r²SCAN on HSE06 geometries predicts that V_Si–Se_Si in Si (charge -1, spin 1/2, about Cs symmetry, nucleus: Si with 4 Si at 2.36 to 2.40 Å, 4.12 Å from the atom with the most spin, mean of 2 alike) (remark: sensitive to the k-mesh) has a net spin on the atom (in its Voronoi cell) of 0.034 electrons.